Q: What does PET-MAD-S 1.6 (machine-learned potential) give for KNa$_2$YBrCl$_5$ (space group P1, No. 1)?
A: The cell volume per atom is 29.1 Å^3/atom.

Q: What does HSE06 give for a (100)-oriented surface of cesium rubidium manganese oxide (Cs$_2$RbMnO$_4$) (space group Imm2, No. 44) (15.7 Å thick film)?
A: The largest single-site spin moment (m$_{max}$) is 1.646 μ_B.

Task: estimate the r²SCAN result for CaHf2Ir2 (space group I4/mmm).
Answer: electronic DOS in a window of about ±0.2 eV centered on the Fermi energy 0.643 states/eV per atom

Q: What does r²SCAN give for a (0001)-oriented surface of intermetallic Hf$_3$ZrIn$_3$ (space group P6$_3$/m, No. 176) (5.0 Å thick film)?
A: The nearest-neighbor distance averaged over all atoms is 2.961 angstrom, the separation of the film's two opposite outermost atomic planes is 3.244 angstrom and the shortest nearest-neighbor distance is 2.914 angstrom.

Q: What does TM give for MgPdO3 (space group R-3)?
A: The hole effective mass m$_h$* harmonically averaged over directions is 3.383 m0.

Q: What does r2SCAN+SOC give for a (110)-oriented surface of intermetallic IrRhZnAl (space group F$\bar{4}$3m, No. 216) (10.5 Å thick film)?
A: The vacuum work function is 4.85 eV.

Task: estimate the r²SCAN result for a neutral P-on-Rh antisite (14-fold site) in scandium rhodium phosphide (Sc$_2$Rh$_5$P$_2$) (space group P4/mmm, No. 123) (36-atom supercell, elemental reference states).
Answer: formation enthalpy -0.25 eV

Task: estimate the HSE06 result for a (100)-oriented surface of ThCuAsO (space group P4/nmm, No. 129) (7.9 Å thick film).
Answer: valence band maximum below the vacuum level 3.29 eV

Task: estimate the r²SCAN result for a (001)-oriented surface of intermetallic BaCuSn$_2$ (space group Cmcm, No. 63) (6.9 Å thick film).
Answer: surface energy σ 0.78 J/m2

Task: estimate the HSE06 result for a neutral Sn-on-Ca antisite (site 1 of 4) in Ca7Sn2GeN2 (space group Cmmm) (24-atom cell).
Answer: electronic DOS in a window of about ±0.4 eV centered on the Fermi energy 0.136 states/eV per atom

Task: estimate the r2SCAN+SOC result for a neutral vacancy on the Br sublattice in a sheet of AgBrCl (supercell of 36 atoms).
Answer: vacuum work function 6.78 eV

Q: What does AM05 give for a substitutional Br impurity at the Te site (4-fold site) in rhodium telluride (Rh$_3$Te$_8$) (space group R$\bar{3}$, No. 148) (1-in-24 replacement) (remark: doubtful: it includes the strain energy of another functional's geometry)?
A: The substitution energy E$_{sub}$ is 0.66 eV.

Q: What does r2SCAN+rVV10+SOC give for a substitutional Sn impurity at the Sb site in molybdenum antimonide (Mo$_5$Sb$_4$) (space group I4/m, No. 87) (1-in-12 replacement)?
A: The electronic DOS in a window of about ±0.4 eV centered on the Fermi energy is 0.560 states/eV per atom.

Q: What does PBEsol+SOC give for the (10-11) surface of MnSn (space group P6/mmm) (4.2 Å film) (remark: doubtful)?
A: The electronic DOS in a window of about ±0.2 eV centered on the Fermi energy is 0.874 states/eV per atom.

Task: estimate the PBEsol+D3(BJ) result for InGa3As2Sb2 (space group Cm) (remark: doubtful: it includes the strain energy of another functional's geometry).
Answer: E$_f$ -0.13 eV per atom

Q: What does r²SCAN give for a substitutional Te impurity at the Se site (next to 1 Ca and 5 La) in calcium lanthanum selenide (CaLa$_4$Se$_5$) (space group I4/m, No. 87) (1-in-15 replacement)?
A: The electronic DOS in a window of about ±0.4 eV centered on the Fermi energy is 0.515 states/eV per atom.